Computed values

* polar dissociation of an isolated BH2(NH2) molecule to BH2⁺ and NH2⁻ by electron impact: ωB97M-V//ωB97X-D3(BJ) (remark: not checked against measurements) reaction threshold energy from thermochemistry at 0 K 13.60 eV
* gaseous Ru(CO)3(N2)⁺, cation of: tricarbonyl(dinitrogen)ruthenium: ωB97M-V//ωB97X-D3(BJ) spin multiplicity of the ground state 2
* OH-terminated α-cristobalite SiO2(101) bearing 4.9 single Si–OH groups per square nanometer, O atom (in C9H17HfN2O3; bonded to 2 O) of the adsorbed product of the step O-Hf(C5H5)(NMe2)2* + O3 → O-Hf(C5H5)(NMe2)(NMeCH2-OOOH)* (earlier: HfCp(NMe2)3 binds at O-H and loses NMe2 as HNMe2), surface coverage 0.61 nm⁻²: HSE06 ΔSCF on r2SCAN+rVV10 geometries (remark: its lab check passed, but had no case like this; the product may have lower forms; less sure, as electrons probably drifted into a level that the hole pulls down) O 1s BE (vs. E_vac of the adsorbate-free surface, one-point calibration to experiment) 540.86 eV, oxygen 1s core-electron binding energy shift (ΔCEBE) from the same level in the substrate 2.91 eV
* pristine (0001) facet of α-phase Al2O3, surface O atom (bonded to 3 Al, and to Zr of the adsorbate; 0.1 Å below the adsorbate-free surface's top heavy atom; one of 3 alike) beside reacted ZrCp(NMe2)3 (split into C6H18N3Zr (on Al and O) and C5H5 (on Al)), surface coverage 0.73 nm⁻²: r2SCAN ΔSCF on r2SCAN+rVV10 geometries (remark: its lab check passed, but had no case like this; other products may be lower) O 1s BE (vs. E_vac of the adsorbate-free surface, one-point calibration to experiment) 535.90 eV, oxygen 1s core-electron binding energy shift (ΔCEBE) from the same level in the substrate 0.56 eV, initial-state term of ΔE_B(O 1s) relative to the substrate line 0.64 eV, O 1s final-state shift vs. the substrate line -0.08 eV
* otherwise H-saturated Si(001)(2×1), reaction PH2* + H* → PH* + H2(g) (elimination from an adsorbed fragment; the group's H leaves with the other site's H, and its P atom bonds to that site) at neighbouring atoms of two dimers in one row (Si-PH2 and Si-H), 2.36 nm² surface cell: HSE06-D3(BJ)//r2SCAN+rVV10 with a ωB97M-V cluster correction (remark: not checked against measurements) ΔE to the non-interacting products (reaction energy) 1.74 eV, E_rxn, adsorbed final state, no desorption 1.67 eV, desorption energy of the gas-phase product 0.07 eV
* Si0.5Ge0.5(100)-(2×1) slab with one H adsorbed on each atom of the surface dimers, reaction GeH4 → GeH3* + H* (opening one of the surface's Si-Ge bonds), 1.22 nm² supercell: rev-vdW-DF2//r2SCAN+rVV10 (remark: r2SCAN+rVV10 missed its lab check on barriers; one random arrangement of the alloy) reaction barrier from the adsorbed state 1.90 eV, apparent activation energy relative to the separated reactants 1.70 eV
* CH3CH2C* → CH3CHC* + H* on the Al-terminated Al3Ta(110) surface: harmonic transition-state theory on optB88-vdW//rev-vdW-DF2 (remark: the same calculation in rev-vdW-DF2 missed its lab check on barriers) 200 °C forward rate constant, log10(k/s⁻¹) 2.0, 300 °C forward rate constant, log10(k/s⁻¹) 3.9, 400 °C forward rate constant, log10(k/s⁻¹) 5.2, log10(k_rev/s⁻¹) at 300 °C, per site at unit coverages 6.7
* one Cd atom on free-standing pristine monolayer 1T-SnS2: rev-vdW-DF2 on r2SCAN+rVV10 geometries (remark: not checked against measurements) out-of-plane migration barrier through the layer from the landing site 2.02 eV, through-sheet diffusion barrier from the deepest site 2.79 eV